Compound & Space group & Functional & Density [g/cm³] & Energy above competing phases [meV/atom] & Cohesive energy [eV/atom] & experimental value \\
\hline
Li$_{2}$O & P$\bar{6}$2m & r²SCAN & 2.21 & 115 & 3.87 & Li2O (Fm-3m): density 2.013 g/cm³ (given as specific gravity), cohesive energy 4.01 eV per atom (heats of formation) \\